Calculated properties

Hg substituting for Al (next to 12 Al) in AgCu2Al4 [R-3m] (1 in 16) was studied in r2SCAN+SOC (remark: doubtful: it includes the strain energy of another functional's geometry), where its substitution energy equals 0.7 eV.

A neutral Sb-site vacancy (V_Sb) in orthorhombic Ga₆PAs₃Sb₂ [C222] (24 atoms per supercell) was studied in PBE0-1/3 (remark: doubtful), where its net spin moment of the cell equals 0.500 μB and its largest spin moment on one atom equals 0.092 μB.

Within PET-OMat-S+D3(BJ) (machine-learned potential), an isolated sheet of tetragonal H₄NI [P4/nmm] (2L) is found to have a cleavage energy of 0.3 J/m2.

Within DFT-r2SCAN, the (110) surface of LaY5Al4 [P4/mmm] (10.0 Å film) is found to have a work function of 3.3 eV.

Within HSE12s+SOC, a (010) slab of orthorhombic InTeS [Cmcm] (slab thickness = 13.8 Å) (remark: doubtful: it includes the strain energy of another functional's geometry) is found to have a surface energy of 0.5 J/m2.

Within DFT-HSE06, a neutral Te-site vacancy (V_Te) (site 3 of 4) in rhombohedral MgCd₆Se₃Te₄ [R3m] (42 atoms per supercell) is found to have a mean outward shift of the defect site's first shell of neighbours of -0.162 Å and a largest shift of a host atom of 1.267 Å.

Within DFT-HSE06, a (010) slab of monoclinic BaCuBiSe₃ [P2₁/m] (slab thickness = 10.4 Å) is found to have a calculated smallest direct gap of 1.626 eV.

A neutral Au vacancy in NiAu3As8 [R-3] (24-atom cell) was studied in PBEsol+DMFT, where its largest lasting moment of a d shell in the paramagnet equals 0.092 μB and its largest instantaneous moment of a d shell equals 1.034 μB.

Within SOGGA, a (112̄0) slab of trigonal AuAgCuIn [P3m1] (slab thickness = 8.9 Å) is found to have a work function of 4.3 eV.

Within DFT-r2SCAN, Si substituting for As (next to 3 Al and 1 Ga) in GaAl5As3Sb3 [P3m1] (1 in 12) is found to have a substitution energy of 1.8 eV.

monoclinic Zr₃Ru₂Si₄ [C2/m] was studied in DFT-PBEsol, where its lowest optical phonon at the zone centre (negative if imaginary) equals 123.5 cm⁻¹.

Cd substituting for Mg (Cd_Mg) (6-fold site) in orthorhombic CaMg₄Rh [Pmma] (site fraction 1/16) was studied in DFT-r2SCAN, where its density of states within about 0.4 eV of the Fermi level equals 0.495 states/eV per atom.

Within SevenNet-l3i5 (machine-learned potential), cubic Y₆In₂NO [Fm3̄m] is found to have a bulk modulus of 84 GPa.

Within DFT-r2SCAN, the (100) surface of Ba6Mg2In [Fmmm] (12.1 Å film) is found to have a mean distance to the nearest neighbour of 3.606 Å, a distance between the film's outermost nuclei of 9.341 Å and a shortest distance between two atoms of 3.525 Å.

Sn substituting for Al (Sn_Al) (6-fold site) in hexagonal La₃NiAl₅ [P6̄2m] (20% Sn substitution) was studied in DFT-HSE06, where its density of states within about 0.4 eV of the Fermi level equals 0.418 states/eV per atom.

Within DFT (LDA), a neutral Si-site vacancy (V_Si) (site 4 of 4) in rhombohedral Ge₃Si₄ [R3̄m] (Si-rich limit, 42-atom supercell) (remark: doubtful: it includes the strain energy of another functional's geometry) is found to have a formation energy of 2.8 eV.

A (001) slab of orthorhombic Y₂Se₃ [Fddd] (slab thickness = 6.0 Å) was studied in HISS, where its electron affinity equals 2.8 eV.

Au substituting for Rh (Au_Rh) in triclinic Rh₂Pd₁₃ [P1̄] (site fraction 1/4) was studied in DFT-PBEsol (remark: doubtful), where its net spin moment of the cell equals 1.428 μB and its largest spin moment on one atom equals 0.137 μB.

A neutral Ta vacancy (site 1 of 3) in TiTa3Mo4 [P4/mmm] (32-atom cell) was studied in r2SCAN+SOC, where its density of states within about 0.4 eV of the Fermi level equals 0.908 states/eV per atom.

Within DFT-HSE06, tetragonal CsAlTe₂ [I4/mcm] is found to have a calculated widest gap near the Fermi level of 2.759 eV and a calculated gap between filled and empty levels of 2.759 eV.

Within DFT (LDA), orthorhombic TiNb₅Mo₆ [Immm] is found to have a calculated band gap of 0.0 eV.

orthorhombic TaWIr₃Co₃ [Amm2] was studied in mTASK, where its net magnetic moment equals 0.4 μB/atom.

Within DFT-r2SCAN, a neutral As-on-Ga antisite (site 3 of 3) in Ga3Al4P2As5 [R3m] (56-atom cell) is found to have a mean outward shift of the defect site's first shell of neighbours of 0.140 Å and a largest shift of a host atom of 0.196 Å.

Within HISS, Bi substituting for Se (Bi_Se) (site 2 of 5) in trigonal ordered PtS₀.₂SeTe₀.₈ [P3m1] (site fraction 1/15) is found to have a density of states within about 0.4 eV of the Fermi level of 0.203 states/eV per atom.